First-principles data

With HSE06, we obtain for the Ga vacancy-3H complex in the near-interface region of Al₂O₃ on GaN(0001) (0.8 Å into the GaN from interface 1, the Ga face, (0001), of GaN against Al2O3) (remark: one site in one model; the defect moves or rebonds away from this site; includes a wider rearrangement of the stack; not checked against measurements) an energy change upon passivation, with atoms supplied by or released as H₂ molecules and the Fermi energy at the center of the GaN bandgap (negative when exothermic) of -6.78 eV.
With HSE06+D3(BJ), we obtain for an O dangling bond (backed by one Si) with added H near the interface of amorphous SiO2 on monolayer MoS2 (3.4 Å into the amorphous SiO2 from interface 2) (remark: one site in one model; a lower structure may be missing; this method missed its lab check) a passivation energy relative to molecular H₂, EF at mid-gap of single-layer MoS₂, negative when exothermic of -3.06 eV.
Calculations on Pt substituting for Si, plus added H, near the SiO₂/Si(001) interface in structural model 3 (3.4 Å into the Si from interface 1) with r2SCAN (remark: one site in one model; not checked against measurements) yield a passivation reaction energy referenced to molecular H₂ (EF at Si mid-gap, negative = exothermic) of -0.06 eV.
With r2SCAN, we obtain for Ga-site Fe with added H close to the a-HfO₂/a-InGaZnO₄ interface (2.9 Å into the amorphous InGaZnO4 from interface 1) (remark: one site in one model; not checked against measurements) a reaction energy for defect passivation using H₂ molecules as source or sink of atoms, Fermi level at the middle of the amorphous InGaZnO₄ band gap (exothermic negative) of -1.40 eV.
With HISS, we obtain for an O vacancy with added H near the Si₄O₅N₂/Si(001) interface (0.6 Å into the amorphous Si4O5N2 from interface 1) (remark: one site in one model; not checked against measurements) a passivation reaction energy referenced to molecular H₂ (EF at Si mid-gap, negative = exothermic) of -1.04 eV.
Calculations on Si on Ga's site with added H near the interface of Si3N4 on the polar faces of GaN (3.3 Å into the GaN from interface 1, the Ga face, (0001), of GaN against Si3N4) with HSE06 (remark: one site in one model; the passivant doesn't stay bonded at the defect; not checked against measurements) yield an energy change upon passivation, with atoms supplied by or released as H₂ molecules and the Fermi energy at the center of the GaN bandgap (negative when exothermic) of 0.53 eV.
Calculations on an O vacancy with added 2 H near the interface of La-doped HfO2/SiO2 on Si(001) (0.2 Å into the amorphous HfO2 from interface 2, the first interface of SiO2 with HfO2) with r2SCAN (remark: one site in one model; includes a wider rearrangement of the stack; a lower structure may be missing; not checked against measurements) yield a passivation reaction energy referenced to molecular H₂ (EF at Si mid-gap, negative = exothermic) of 0.32 eV.
Calculations on an N vacancy with added H near the Si₃N₄/Si(001) interface (0.3 Å into the amorphous Si3N4 from interface 1) with r2SCAN (remark: one site in one model; the defect moves or rebonds away from this site; the passivant doesn't stay bonded at the defect; includes a wider rearrangement of the stack; not checked against measurements) yield a passivation reaction energy referenced to molecular H₂ (EF at Si mid-gap, negative = exothermic) of 0.58 eV.
Calculations on an O-vacancy–2H complex near the interface of an orthorhombic HfO₂(100) layer on amorphous SiO₂ (0.7 Å into the orthorhombic HfO2 from interface 1) with HSE06 (remark: one site in one model; a lower state of another sort isn't counted; not checked against measurements) yield a passivation ΔE (exothermic negative) for atom exchange with H₂ molecules, Fermi level at mid-gap in orthorhombic HfO₂ of -0.74 eV.
Calculations on near-interfacial V_O defect containing 2 added H atoms, a-SiO₂ on a-InGaZnO₄ (5.6 Å into the amorphous SiO2 from interface 1) with HISS (remark: one site in one model; includes a wider rearrangement of the stack; an unsure charge correction; the passivant doesn't stay bonded at the defect; not checked against measurements) yield a reaction energy for defect passivation using H₂ molecules as source or sink of atoms, Fermi level at the middle of the amorphous InGaZnO₄ band gap (exothermic negative) of -2.39 eV.
Calculations on a Si dangling bond (backed by two C and one O) with added H near the interface of SiO2 on 3C-SiC(001) (0.8 Å into the 3C-SiC from interface 1) with HSE06 (remark: one site in one model; a lower structure may be missing; this method missed its lab check) yield a passivation reaction energy (negative if exothermic) exchanging atoms with H2 molecules (Fermi level at mid-gap of 3C-SiC) of -0.54 eV.
Calculations on an O-vacancy–2H complex near the interface of an orthorhombic Hf₀.₅Zr₀.₅O₂(100) layer on amorphous SiO₂ (0.6 Å into the amorphous SiO2 from interface 1) with HISS (remark: one site in one model; includes a wider rearrangement of the stack; the passivant doesn't stay bonded at the defect; not checked against measurements) yield a passivation ΔE (exothermic negative) for atom exchange with H₂ molecules, Fermi level at mid-gap in orthorhombic Hf₀.₅Zr₀.₅O₂ of -0.78 eV.